Calculated properties

According to HSE06+BSE, As2 O1 Si2 [Cmc2_1] has a median energy of the optical transitions of 4.524 eV.
At the hybrid DFT (HSE06) level, a neutral missing Mg atom in Mg2Ni3Si Laves phase (24-atom cell, μ_i = μ_i(pure element)) (remark: doubtful: it includes the strain energy of another functional's geometry) shows a defect formation energy of 2.2 eV.
According to DFT (r2SCAN), a neutral H interstitial in Br6 I1 K1 [P-1] (cell size N_atoms = 24) has a net spin moment of the cell of 1 μB and a largest spin moment on one atom of 0.431 μB.
At the PET-OMat-S (machine-learned potential) level, Al1 Ga1 Li2 Se3 Te1 [P1] shows a transverse speed of sound in a polycrystal of 2.103 km/s and an elastic Debye temperature of 237.2 K.